First-principles data

[DFT-r2SCAN] Gd3BiO7 (space group P-1), at 600 K: frequency below which heat is carried (50%) = 44 cm-1, frequency below which heat is carried (90%) = 196 cm-1
[r2SCAN + SOC] La2SnO5 (space group Pnma), holes (remark: The holes are so heavy that they may hop rather than move in bands, which the calculation assumes): Seebeck coefficient at 900 K (doping 1e+18 per cm³) = 850 μV/K, Seebeck coefficient at 900 K (doping 1e+19 per cm³) = 652 μV/K, Seebeck coefficient at 900 K (doping 1e+20 per cm³) = 454 μV/K, Seebeck coefficient at 900 K (doping 1e+21 per cm³) = 256 μV/K
[r2SCAN + SOC] YBi2InO6 (space group P21/c), electrons: Seebeck coefficient at 600 K (doping 1e+18 per cm³) = -697 μV/K, Seebeck coefficient at 600 K (doping 1e+19 per cm³) = -499 μV/K, Seebeck coefficient at 600 K (doping 1e+20 per cm³) = -302 μV/K, Seebeck coefficient at 600 K (doping 1e+21 per cm³) = -121 μV/K
[HSE06 + SOC] SbSe2 (space group C2/m), electrons in the conduction band: Seebeck coefficient at 600 K (doping 1e+18 per cm³) = -514 μV/K, Seebeck coefficient at 600 K (doping 1e+19 per cm³) = -320 μV/K, Seebeck coefficient at 600 K (doping 1e+20 per cm³) = -162 μV/K, Seebeck coefficient at 600 K (doping 1e+21 per cm³) = -64 μV/K
[r2SCAN+U and HSE06] Sr3Co2O5Cl2 (space group Imm2): largest longitudinal e = 1.06 C/m², largest longitudinal d = 8.5 pC/N, largest shear d = 14.1 pC/N, size of hydrostatic d = 2.4 pC/N, largest longitudinal g = 41.1 mV m/N, largest thickness coupling k2 = 3.7 %
[r2SCAN+rVV10 and r2SCAN] BiS2 (space group P21) (remark: signs depend on the cell's orientation): piezoelectric strain coefficient (d34) = 1.0 pC/N, piezoelectric strain coefficient (d36) = -0.1 pC/N
[r2SCAN + SOC] Zr2TiNi4Sb4 (space group I-42m) (remark: The undoped crystal's own electrons and holes change the coefficient by 10 μV/K or more up to 10¹⁸ per cm³ at 600 K and up to 10¹⁹ at 900 K, and the second set's often at heavier doping and lower temperature too. Those values, of which some even have their sign reversed, hang on the gap, and on giving electrons and holes the same relaxation time. HSE06 gives these bands a gap of 0.69 eV): undoped Seebeck coefficient (a, 300 K) = 682 μV/K, undoped Seebeck coefficient (a, 600 K) = 232 μV/K, undoped Seebeck coefficient (a, 900 K) = 53 μV/K, undoped Seebeck coefficient (c, 300 K) = -1230 μV/K, undoped Seebeck coefficient (c, 600 K) = -615 μV/K, undoped Seebeck coefficient (c, 900 K) = -366 μV/K
[DFT-r2SCAN] Ca2CdTeO6 (space group P21/c), at 300 K: lattice thermal conductivity (a) = 2.4 W/(m K), lattice thermal conductivity (b) = 2.5 W/(m K), lattice thermal conductivity (c) = 2.3 W/(m K)